Computed values

We ran r2SCAN meta-GGA on orthorhombic Nd7O4Se8V(010) surface [Pbam, #55] (remark: 4f levels left out) and found that its ionization potential is 5.05 eV.

When hexagonal Mg2OsSi [P63/mmc, #194] is calculated with r2SCAN meta-GGA, the magnetic moment is 0.00 μB/atom.

When orthorhombic C2V3 [Cmcm, #63] is calculated with DFT (PBEsol), the bulk modulus is 297 GPa.

When hexagonal Fe2InN [P63/mmc, #194] is calculated with a learned potential, on a structure that the potential relaxed and DFT didn't, the volume by a learned potential, on a structure that it relaxed and DFT didn't is 12.13 Å³ per atom, the formation energy by a learned potential, on a structure that it relaxed and DFT didn't is 0.099 eV per atom and the energy above rivals by a learned potential, on a structure that it relaxed and DFT didn't is 128 meV per atom.

When trigonal BiGeO6Sb [P-31c, #163] is calculated with HSE06 hybrid DFT, the computed least direct gap is 4.23 eV, the computed band gap with spin-orbit coupling is 3.21 eV, the density is 7.26 g/cm³ and the energy above competing phases is -9 meV/atom.

We ran r2SCAN+U on orthorhombic F16NbV7 [Immm, #71] and found that its density is 4.07 g/cm³ and its energy above competing phases is 75 meV/atom.

When rhombohedral Hf9N24Ta7(40-41) surface [R-3, #148] is calculated with r2SCAN meta-GGA, the work function is 5.65 eV.

When ZnP6ON10 [C2/m] is calculated with r2SCAN+rVV10, the density is 3.68 g/cm³, the energy above competing phases is -20 meV/atom and the cohesive energy is 4.79 eV/atom.

We ran r2SCAN+rVV10 on AlSbO4 [Pna21] and found that its magnetic moment is 0.00 μB/atom.

We ran r2SCAN meta-GGA on monoclinic Ni4Pt2W3 [P21/m, #11] and found that its density is 16.43 g/cm³, its energy above competing phases is 15 meV/atom, its cohesive energy is 6.15 eV/atom and its states at Fermi level is 0.41 per eV per atom.

We ran DFT (PBEsol) on rhombohedral CsPaS4Sc2 [R-3m, #166] and found that its bulk modulus is 78 GPa.

When monoclinic AlCuF6 [C2/m, #12] is calculated with HSE06 hybrid DFT, the computed least direct gap is 3.48 eV.

When Ni5SiTe2 [I4/mmm] is calculated with r2SCAN meta-GGA, the bulk modulus is 33 GPa.

When cubic CeGd3O6 [Ia-3, #206] is calculated with HSE06 hybrid DFT, the computed least direct gap is 2.63 eV and the computed band gap with spin-orbit coupling is 2.60 eV.

When rhombohedral HfO6Rb3Sb [R-3c, #167] is calculated with r2SCAN meta-GGA, the formation energy is -2.23 eV/atom.

We ran HSE06+TS on orthorhombic BiNO4 [Pcca, #54] (scheme: MBD-FI, parts: layers) and found that its exfoliation energy in HSE06+TS is 12.3 meV/Å².